Simulation summary

Crystal; Symmetry; System; Functional; Remark; Surface energy [J/m²]
(110)-oriented Fe5CoPt4 surface; Pmmm; 4.3 Å thick film; vdW-DF2; doubtful: it includes the strain energy of another functional's geometry; 1.18